interstitial hydrogen near the interface between amorphous HfO2 and the underlying amorphous Al2O3 (1.1 Å deep in the amorphous Al2O3 measured from interface #1, number of bonds: 1 to O for charge +1 e, 1 to Al and 1 to Hf for charge -1 e) was studied in TASK (remark: one site in one model; a metastable level in HSE06; its depth differs with its charge; the same calculation in HSE06 missed its lab check), where its (+1/0) charge transition level above the VBM of amorphous HfO2 equals 4.67 eV.
Within DFT (r2SCAN), an O atom (bonded to 2 In and 2 Zn; 3.09 Å from the defect) at interstitial H (charge +1; as a hydroxyl; nearest metals Zn at 2.4 Å, In at 2.5 Å, Zn at 2.5 Å, In at 2.6 Å and Zn at 3.0 Å) in amorphous In-Zn mixed oxide with a molar In-to-Zn ratio of 1:3 (remark: such values missed their lab check; a learned potential made the glass) is found to have a C_Q (e²qQ/h) of ¹⁷O of 2.64 MHz and a quadrupolar asymmetry of 0.43.
The band of the C-C stretch of CH bonded to two C and Ru (the 3rd highest in wavenumber of 4 such; one mode per cell) at the reacting site after the step RuCp2 → C10H9Ru* + H* (RuCp2 dissociates at a C-H bond of a ring) on bare Ru(0001) surface (slab model with a cell area of 1.0 nm²) was studied in rev-vdW-DF2 (remark: not checked against measurements; the product may have lower forms), where its IR intensity per cell with the field normal to the surface equals 3.7 km/mol.
A nearest-neighbor O_N–O_N pair in AlN (charge +1, spin 1/2, about Cs symmetry, nucleus: Al with 4 N at 1.88 to 1.90 Å, 3.12 Å from the atom with the most spin) was studied in PBEsol on HSE06 geometries (remark: this charge is never the stable one; the isotropic part lacks core polarization), where its ²⁷Al isotropic hyperfine coupling constant equals 28.0 MHz and its ²⁷Al anisotropic hyperfine constant b (A∥ = a + 2b) equals 1.37 MHz.
Within hybrid DFT (HSE06), Mo_i in 4H-SiC (4H polytype, charge +2, spin 1, about Cs symmetry, nucleus: Si with 4 C at 1.77 to 2.07 Å and 1 Mo at 2.20 Å, 2.2 Å from the atom with the most spin) (remark: the ground state is unsure) is found to have a Voronoi spin population of the atom of 0.021 electrons, a l = 0 projected spin population in the atom's PAW sphere of -0.003 electrons and a d-projected spin magnetization within the atom's PAW sphere of 0.006 electrons.
A nearest-neighbor Zr_Y–Zr_Y pair in cubic Y2O3 (Ia-3) (charge -1, spin 1/2, on the Y site with 6 O at a mean 2.28 Å and the Y site with 6 O at a mean 2.28 Å, about C1 symmetry, nucleus: O with 2 Zr at 2.16 to 2.33 Å and 2 Y at 2.27 to 2.30 Å, 2.16 Å from the atom with the most spin) was studied in hybrid DFT (HSE06), where its oxygen-17 hyperfine interaction tensor eigenvalue closest to zero equals -2.59 MHz, its intermediate-magnitude principal value of the ¹⁷O hyperfine tensor equals -2.89 MHz, its largest-magnitude principal value of the ¹⁷O hyperfine tensor equals -13.4 MHz and its core spin-polarisation contribution to A_iso(¹⁷O) equals 1.70 MHz.
Within HSE06 ΔSCF on r²SCAN+rVV10 geometries, a surface Ti atom (bonded to 5 O and H; 0.8 Å below the adsorbate-free surface's top heavy atom) beside intact adsorbed SiHMe3 on bare anatase TiO2(101) (coverage 0.86 per nm²) (remark: its lab check passed, but had no case like this; its calibration, in a metal, may not carry over; less sure for a transition metal in a compound) is found to have a Ti 2p3/2 core ionization energy (relative to the vacuum level of the surface with no adsorbate, calibrated using one experimental peak) of 463.53 eV.
Within DFT (r2SCAN), a Zn atom (neighbours O at 1.87, 1.92, 2.11 and 2.17 Å; nearest metal Zn at 3.07 Å; 2.75 Å from the defect) at interstitial H (charge +1; as a hydroxyl; nearest metals Zn at 2.3 Å, Zn at 2.4 Å, Zn at 2.8 Å, Zn at 2.8 Å and Zn at 2.8 Å) in amorphous In-Zn mixed oxide with a molar In-to-Zn ratio of 1:5 (remark: not checked against measurements; a learned potential made the glass; without the cell's charged background, about 0.2 eV higher per unit of positive charge; with the core hole its sign may differ) is found to have an initial-state Zn 1s core-level binding energy shift relative to the Zn average in the defect-free film of 0.53 eV and an initial-state zinc 1s core-electron binding energy minus that of the same atom without the defect of 0.35 eV.